Computed values

We ran DFT (PBEsol) on Sn on the As site in Cu3AsS2Se2 (Fmm2, no. 42) (site fraction 1/4) and found that its substitution energy is -1.08 eV.
When P on the Se site (site 4 of 4) in Ga3Se2S (P3m1, no. 156) (site fraction 1/12) is calculated with r²SCAN+D3(BJ), the substitution energy is 1.67 eV.
When C on the N site (site 4 of 4) in In5GaN6 (R3, no. 146) (site fraction 1/12) is calculated with PBEsol+D3(BJ) (remark: doubtful: it includes the strain energy of another functional's geometry), the substitution energy is 3.66 eV.
We ran rVV10 on Sn substituting for Pb in SbPbF7 (P-1) (1 in 4) and found that its substitution energy is 0.34 eV.
When Ag on the Sn site in 2H-SnS2 (site fraction 1/9) is calculated with DFT-LDA (remark: doubtful: it includes the strain energy of another functional's geometry), the substitution energy is 2.52 eV.
We ran HSE06 hybrid DFT on F on the O site in Ca4IrO6 (R-3c, no. 167) (site fraction 1/24) (remark: doubtful: it includes the strain energy of another functional's geometry) and found that its substitution energy is -1.23 eV.
We ran vdW-DF2 on Li on the Ir site in A15 Nb3Ir (site fraction 1/8) (remark: doubtful: it includes the strain energy of another functional's geometry) and found that its substitution energy is 2.86 eV.
We ran DFT (PBEsol) on P on the Ti site in Ruddlesden–Popper Sr3Ti2O7 (I4/mmm, no. 139) (site fraction 1/8) (remark: doubtful: the cell isn't fully relaxed) and found that its substitution energy is 4.48 eV.
We ran SevenNet-0 (machine-learned potential) on Hf on the Zr site in Zr2Ti3Ir (R-3m, no. 166) (site fraction 1/8) and found that its substitution energy is -0.03 eV.
We ran DFT-LDA on Pb on the In site in ScZrIn (P63/mmc, no. 194) (site fraction 1/12) (remark: doubtful: it includes the strain energy of another functional's geometry) and found that its substitution energy is -0.25 eV.
When W on the Nb site (next to 3 C and 3 N) in Zr3Nb2CN4 (Cm, no. 8) (site fraction 1/6) is calculated with DFT (PBEsol) (remark: doubtful: the cell isn't fully relaxed), the substitution energy is 1.73 eV.
When Ag substituting for Pt in FePt2Ni9 (P4/mmm) (1 in 8) is calculated with DFT (PBEsol), the substitution energy is 1.00 eV.
When Pb on the Ge site (site 2 of 2) in BeZnGe2N4 (I-4, no. 82) (site fraction 1/10) is calculated with MACE-MPA-0 (machine-learned potential), the substitution energy is 2.88 eV.
We ran r2SCAN meta-GGA on Ge on the Ga site in BiGaTeO6 (P312, no. 149) (site fraction 1/6) and found that its substitution energy is 2.39 eV.
We ran r2SCAN meta-GGA on Sn substituting for Al in WFe4Al (F-43m) (1 in 4) and found that its substitution energy is 1.00 eV.
When Zn substituting for B (site 4 of 4) in B3Si (C2/m) (1 in 48) is calculated with DFT (PBEsol), the substitution energy is 3.48 eV.